Task: estimate the transition-state theory on HSE06-D3(BJ)//r2SCAN+rVV10 with a ωB97M-V cluster correction result for the reaction F* + H* → HF(g) (recombinative desorption) at facing atoms of two dimer rows (Ge-F and Ge-H) on otherwise H-covered Ge(001)-2×1 (2.56 nm² cell) (remark: r2SCAN+rVV10 missed its lab check on barriers; a state with two lone dangling bonds may have a lower, spin-polarized form).
Answer: base-10 logarithm of the barrier-crossing rate constant in s⁻¹ at 300 °C -7.6, base-10 logarithm of the barrier-crossing rate constant in s⁻¹ at 400 °C -4.5 and base-10 logarithm of the barrier-crossing rate constant in s⁻¹ at 500 °C -2.1